First-principles data

Sr4TaSbN2O6 in Amm2 by PBE0-1/3 (remark: doubtful: it includes the strain energy of another functional's geometry) -> energy of mixing from Sr2TaNO3 and Sr2SbNO3 in the Cmcm structure -29.71 meV/atom